Computed values

Within HSE06 hybrid DFT, substrate-free 1L 2H-MoTe2 with one B adatom (remark: the same atoms are lower as another defect; not checked against measurements) is found to have a binding energy of the free neutral atom to the sheet (positive if bound) of 2.77 eV.
Cl adatom, S side, on free-standing monolayer Janus 2H-WSSe was studied in rev-vdW-DF2 (remark: not checked against measurements), where its binding energy of the free neutral atom to the sheet (positive if bound) equals 0.99 eV.